Calculated properties

Task: estimate the HISS result for a dangling bond of N3≡Ga• type near the GaN(1-100)/SiO2 interface (0.7 Å deep in GaN, measured from interface 2) (remark: one site in one model; one charge is only metastable; the same calculation in HSE06 failed its lab check on Si and SiC).
Answer: ε(0/-1) − E_VBM, GaN 4.35 eV